Formula  Space group  System  Method  Remark  Relaxation energy (charge +1, from the geometry of charge 0) [eV]
monoclinic HfO2  P21/c  C on O's site next to interstitial H, on the O site with 3 Hf neighbours at a mean 2.08 Å, net spin 0 μB at charge +1 and 1 μB at charge 0  DD-r2SCAN  it has rearranged away from the named sites; a lower electronic state was found; one charge is never the lowest (negative U); such values missed their lab check  2.34